3C-carborundum (#216) / GW (G0W0@PBE) / calculated band gap 2.2 eV [measured: band gap = 2.2 eV (3C, bulk)]
Sr2ZrTiO6 (P4/mmm) / rigid-ion Morse (force field) / elastic constant C44 90.79 GPa
lithium gold chloride Li₂Au₃Cl₆ (#12) / GGA-PBE / density 4.982 g/cm³ / mean distance to the nearest neighbour 2.368 Å / lattice constant a 7.999 Å / lattice constant b 6.929 Å / lattice constant c 9.940 Å / β of the conventional cell 98.42 °
tin vanadium selenide Sn₂VSe₆, nanosheet, biaxially strained in plane by +0.75% / GGA-PBE / density of states within about 0.2 eV of the Fermi level 0.490 states/eV per atom / spin polarisation near the Fermi level 52.47 % / largest spin moment on one atom 1.048 μB / energy relative to the unstrained cell 0.777 meV/atom / mean in-plane stress, positive in tension 0.486 N/m
MnIn2TiO6 (P-6m2), -3% uniaxial strain along [11-20], other dimensions held / revPBE / largest spin moment on one atom 3.284 μB
SnBiSbS4 (I-4m2) / GGA-PBE / energy of formation -0.2 eV per atom
GeF₄ (germanium(IV) fluoride), nanosheet / DFT-LDA / mean electron mass 0.75 electron masses
Ag-Pd-Sn compound Ag₃Pd₃Sn₂ (#25) / GGA-PBE / density of states within about 0.2 eV of the Fermi level 0.412 states/eV per atom
Li₄SrSe₂I₂ (#123), +1% [110] uniaxial strain / RPBE / mean electron mass 0.55 electron masses
A-lanthanum(III) oxide, +2% isotropic strain within the (0001) plane / GGA-PBE / strain normal to the (0001) plane -2.419 %
beta-gallia, +4.5% uniaxial deformation along [100], cell otherwise fixed / GGA-PBEsol / mean distance to the nearest neighbour 1.884 Å / shortest distance from Ga to its first shell of neighbours 1.855 Å / longest distance from Ga to its first shell of neighbours 2.099 Å
Ge₃SiO₈ (#71), -3.6% [100] uniaxial strain / DFT-LDA / volume 9 Å³ per atom
barium tin oxide BaSn₃O₄ (#8), 2 GPa / GGA-PBEsol / calculated smallest direct gap 0.818 eV
ZrNbTi₂Ge₂Si₆ (#5) / r²SCAN / calculated band gap 0.0 eV
LiInSeTe (I212121), +0.75% biaxial strain in the (001) plane / MACE-MPA-0 (machine-learned potential) / volume 30 Å³ per atom
TiO₂ (titania) (#137) / SevenNet-l3i5+D3(BJ) (machine-learned potential) (remark: doubtful: the cell is unstable against strain in DFT) / elastic constant C11 262.9 GPa / elastic constant C12 331.8 GPa / elastic constant C13 84.79 GPa / elastic constant C33 184.6 GPa / elastic constant C44 -143.6 GPa